- Sr2RhCdN (space group P4/mmm, No. 123), +2% [001] uniaxial strain: r2SCAN meta-GGA mean lateral strain ε_lat -0.609 %